First-principles data

At the PBEsol ΔSCF on r2SCAN+rVV10 geometries level, a surface Mo atom (bonded to 2 O and 10 Mo, and to Ru of the adsorbate; 1.2 Å below the adsorbate-free surface's top heavy atom) beside reacted (benzene)(1,3-cyclohexadiene)ruthenium (split into C6H8Ru (on Mo and O) and C6H6 (with no bond to the surface)) on Mo(110) with one threefold-site O atom per two top-layer Mo atoms (2×1 periodicity) (0.89 nm⁻² coverage) (remark: its lab check passed, but had no case like this; other products may be lower) shows a Mo 3d5/2 core-level binding energy relative to EF (calibrated against one experimental peak) of 228.18 eV and a Mo 3d5/2 chemical shift referenced to the substrate's own Mo 3d5/2 line of 0.29 eV.
At the HSE06 on r2SCAN geometries level, a Ga atom (with a share of the trapped electrons; neighbours O at 1.85, 1.88 and 1.93 Å; nearest metal In at 2.56 Å; 4.25 Å from the defect) at interstitial H (charge -1; as a hydroxyl; nearest metals In at 2.7 Å, In at 2.7 Å, In at 2.7 Å, Ga at 2.8 Å and In at 3.2 Å) in amorphous In-Ga-O with In:Ga = 3:1 (remark: such values missed their lab check; a learned potential made the glass; metals trap two of the electrons, and in HSE06 such forms are almost never as stable as charge +1; includes a lasting rearrangement of the glass) shows a gallium-71 quadrupolar coupling C_Q of -13.6 MHz and a ηQ of 0.52.